DFT results

Formula, Space group, Theory, Energy of formation [eV/atom]
Sc7NbW12O48, P1, DFT-r2SCAN, -2.73